DFT results

Compound  Space group  Method  Formation energy per atom [eV/atom]
ScHfNiPt  F-43m  r2SCAN  -0.8
AgCuSnF6  P-31c  r2SCAN  -2.0